DFT results

BaSrPtO3 (C2/m), (100) slab, 6.5 Å film / AM05 (remark: doubtful: it includes the strain energy of another functional's geometry) / E_surf: 0.57 J/m^2
Mn3Co2 (C2/c), (001) slab, 5.8 Å film / PET-OMat-S (machine-learned potential) / E_surf: 3.00 J/m^2
TaPt2Si3 (Pmc2_1), (010) slab, 9.3 Å film / r2SCAN+SOC (remark: doubtful: it includes the strain energy of another functional's geometry) / E_surf: 2.41 J/m^2
Ca2AuGa (Amm2), (010) slab, 6.1 Å film / DFT-LDA (remark: doubtful: it includes the strain energy of another functional's geometry) / E_surf: 0.88 J/m^2
Ta7Nb (I4/mmm), (100) surface, 4.6 Å film / HSE (remark: doubtful: it includes the strain energy of another functional's geometry) / E_surf: 2.61 J/m^2
ZnIn2GeN4 (I-42m), (100) slab, 9.5 Å film / DFT-LDA (remark: doubtful: it includes the strain energy of another functional's geometry) / E_surf: 2.60 J/m^2
Cs2SbOF5 (I4mm), (100) slab, 6.3 Å film / r²SCAN / E_surf: 0.13 J/m^2
Ca6Sn2O (Fm-3m), (111) slab, 16.9 Å film / PBEsol+D3(BJ) (remark: doubtful: it includes the strain energy of another functional's geometry) / E_surf: 1.17 J/m^2
BeZnTe2 (Pna2_1), (010) slab, 12.4 Å film / rSCAN (remark: doubtful: it includes the strain energy of another functional's geometry) / E_surf: 0.32 J/m^2
MgGa2GeO6 (C2/c), (110) slab, 12.9 Å film / GAM (remark: doubtful: it includes the strain energy of another functional's geometry) / E_surf: 0.81 J/m^2
Ti3MoCu2 (P4/mmm), (101) slab, 11.8 Å film / r2SCAN+SOC / E_surf: 2.39 J/m^2
Mg3Pd2In (P4/mmm), (110) surface, 6.6 Å film / GGA-PBEsol / E_surf: 1.05 J/m^2
YScN2 (R-3m), (10-10) slab, 4.8 Å film / r2SCAN+SOC (remark: doubtful: it includes the strain energy of another functional's geometry) / E_surf: 3.07 J/m^2
Ba2AuN (R-3m), (11-20) slab, 14.0 Å film / HSE / E_surf: 0.41 J/m^2
CsAcS2 (R-3m), (11-20) slab, 11.1 Å film / SevenNet-l3i5 (machine-learned potential) / E_surf: 0.47 J/m^2
PtPd8As2 (C2/m), (110) slab, 7.7 Å film / DFT-LDA (remark: doubtful: it includes the strain energy of another functional's geometry) / E_surf: 1.86 J/m^2
TaNbCo2 (P2_1/m), (010) slab, 5.9 Å film / DFT-LDA (remark: doubtful: it includes the strain energy of another functional's geometry) / E_surf: 2.95 J/m^2
V2Mn3Al (P4/mmm), (110) surface, 8.1 Å film / r2SCAN+rVV10 (remark: doubtful: it includes the strain energy of another functional's geometry) / E_surf: 2.26 J/m^2
URuGa (P-62m), (10-10) slab, 11.6 Å film / r²SCAN (remark: doubtful) / E_surf: 1.61 J/m^2
ZrPd2Zn2 (P4/mbm), (100) slab, 11.0 Å film / r2SCAN+SOC (remark: doubtful: it includes the strain energy of another functional's geometry) / E_surf: 1.72 J/m^2
Nb4Pt (C2/m), (110) slab, 13.0 Å film / r²SCAN / E_surf: 2.40 J/m^2
CdGeN2 (Pna21), (010) surface, 3.4 Å film / r²SCAN / E_surf: 1.44 J/m^2
Sc5Ru4Rh (P4/mmm), (101) slab, 9.3 Å film / optB88-vdW (remark: doubtful: it includes the strain energy of another functional's geometry) / E_surf: 2.44 J/m^2
Y3ZnGa2 (P-3m1), (10-10) slab, 4.3 Å film / PET-MAD-S 1.6 (machine-learned potential) / E_surf: 1.17 J/m^2
InGa4As2Sb3 (I-4m2), (100) slab, 8.5 Å film / r2SCAN+rVV10 / E_surf: 0.65 J/m^2
Sr3Ga4 (Immm), (010) surface, 11.8 Å film / r²SCAN / E_surf: 0.86 J/m^2
Nb3W2Mo2 (R-3m), (10-11) slab, 7.7 Å film / r²SCAN / E_surf: 3.38 J/m^2
Au8Al (I4/mmm), (101) surface, 3.6 Å film / HSE (remark: doubtful: it includes the strain energy of another functional's geometry) / E_surf: 1.00 J/m^2
TiCoAl (Cmcm), (001) slab, 10.0 Å film / r²SCAN / E_surf: 2.15 J/m^2
Ti2FeCoSb2 (R3m), (11-20) slab, 8.2 Å film / PET-OMat-S (machine-learned potential) / E_surf: 1.64 J/m^2
Mg2Ir2Al (Immm), (100) surface, 7.8 Å film / HSE (remark: doubtful: it includes the strain energy of another functional's geometry) / E_surf: 1.92 J/m^2
KCuS (Pnma), (001) slab, 6.2 Å film / HISS (remark: doubtful: it includes the strain energy of another functional's geometry) / E_surf: 0.22 J/m^2